AgGaTeSe (space group I212121), element: Ag by r2SCAN, harmonic → lowest zone-centre optical mode frequency calculated with r2SCAN (negative if imaginary) 23 cm^-1, largest vibrational wavenumber at the Brillouin-zone centre (r2SCAN, LO shift omitted) 225 cm^-1, lowest cell-doubling phonon frequency (r2SCAN, negative if imaginary) 22 cm^-1, highest frequency in the r²SCAN phonon dispersion 243 cm^-1, average phonon frequency ⟨ω⟩ calculated with r2SCAN 124 cm^-1, r2SCAN ratio of the top to the bottom of the first phonon gap (1 if gapless) 1.19
Pd6LiTe (space group I4/mmm) by r2SCAN, harmonic → lowest zone-centre optical mode frequency calculated with r2SCAN (negative if imaginary) 97 cm^-1, largest vibrational wavenumber at the Brillouin-zone centre (r2SCAN, LO shift omitted) 366 cm^-1, lowest cell-doubling phonon frequency (r2SCAN, negative if imaginary) 52 cm^-1, softest unstable phonon frequency calculated with the r2SCAN functional (negative, or 0 if there is none) 0 cm^-1, highest frequency in the r²SCAN phonon dispersion 374 cm^-1, average phonon frequency ⟨ω⟩ calculated with r2SCAN 154 cm^-1
AgLaOTe (space group P4/nmm), element: Ag by r2SCAN, harmonic → lowest zone-centre optical mode frequency calculated with r2SCAN (negative if imaginary) 47 cm^-1, largest vibrational wavenumber at the Brillouin-zone centre (r2SCAN, LO shift omitted) 406 cm^-1, lowest cell-doubling phonon frequency (r2SCAN, negative if imaginary) 31 cm^-1, softest unstable phonon frequency calculated with the r2SCAN functional (negative, or 0 if there is none) 0 cm^-1, highest frequency in the r²SCAN phonon dispersion 498 cm^-1, average phonon frequency ⟨ω⟩ calculated with r2SCAN 160 cm^-1
Cu4CaP2 (space group P21/c) by r2SCAN, harmonic → lowest zone-centre optical mode frequency calculated with r2SCAN (negative if imaginary) 73 cm^-1, largest vibrational wavenumber at the Brillouin-zone centre (r2SCAN, LO shift omitted) 329 cm^-1, lowest cell-doubling phonon frequency (r2SCAN, negative if imaginary) 25 cm^-1, softest unstable phonon frequency calculated with the r2SCAN functional (negative, or 0 if there is none) 0 cm^-1, highest frequency in the r²SCAN phonon dispersion 347 cm^-1, average phonon frequency ⟨ω⟩ calculated with r2SCAN 179 cm^-1
Y2BC2 (space group I4/mmm) by r2SCAN, harmonic → lowest zone-centre optical mode frequency calculated with r2SCAN (negative if imaginary) 136 cm^-1, largest vibrational wavenumber at the Brillouin-zone centre (r2SCAN, LO shift omitted) 1294 cm^-1, lowest cell-doubling phonon frequency (r2SCAN, negative if imaginary) 34 cm^-1, softest unstable phonon frequency calculated with the r2SCAN functional (negative, or 0 if there is none) 0 cm^-1, highest frequency in the r²SCAN phonon dispersion 1310 cm^-1, average phonon frequency ⟨ω⟩ calculated with r2SCAN 400 cm^-1